{"formula": "Ru2PAs", "sg": "Pmn21", "case": "(100) surface, 6.4 Å film", "xc": "PBEsol", "work function [eV]": 4.9}
{"formula": "RuNiSi4", "sg": "P4/mmm", "case": "(101) surface, 15.9 Å film", "xc": "LDA", "work function [eV]": 5.2}
{"formula": "ZrTa4C5", "sg": "Immm", "case": "(010) surface, 4.5 Å film", "xc": "PBE", "work function [eV]": 3.2, "measured": "Ta0.8Zr0.2C (alloy): work function 4.01 eV (polycrystal, 1800 K, effective work function for A = 120 A/cm2/K2, vacuum hot-pressed, thermionic emission)"}
{"formula": "HfNbAlC", "sg": "#164", "case": "(10-10) slab, slab thickness = 13.9 Å", "xc": "PBE", "work function [eV]": 3.9}
{"formula": "Ta4InTe4Se4", "sg": "#216", "case": "(0 0 1) slab, slab thickness = 5.5 Å", "xc": "PBEsol", "work function [eV]": 4.5}
{"formula": "Ta2TiC3", "sg": "#71", "case": "(0 0 1) slab, slab thickness = 14.1 Å", "xc": "r²SCAN", "work function [eV]": 4.0}
{"formula": "silicon disulfide (SiS2)", "case": "In replacing Si in a sheet, 1-in-8 replacement", "xc": "PBE+D3", "remark": "doubtful", "work function [eV]": 6.5}
{"formula": "LiFeI4", "sg": "#12", "case": "2D slab, layer number N = 1", "xc": "vdW-DF2", "work function [eV]": 6.0}